Calculated properties

- Al2 Ti1 in I41/amd, #141, substitutional Li impurity at the Ti site (LiTi), 1 of 8 replaced: PET-OMAD-S (machine-learned potential) substitution energy 1.1 eV
- Se1 Te3 Ti1 Zr1 in P1, #1: optB88-vdW density of states within about 0.4 eV of the Fermi level 0.389 states/eV per atom
- Ge4 Rh5 Sr2 in Fmmm, #69, neutral antisite Ge on the Rh sublattice (GeRh) (site 3 of 3), 33-atom simulation cell, with respect to the elemental phases: HSE06 (remark: doubtful: it includes the strain energy of another functional's geometry) formation energy 2.5 eV
- Ca4 Ir1 O6 in R-3c, #167, substitutional La impurity at the Ca site (LaCa) (8-fold site), 1 of 16 replaced: r2SCAN net spin moment of the cell 3 μB, largest spin moment on one atom 0.440 μB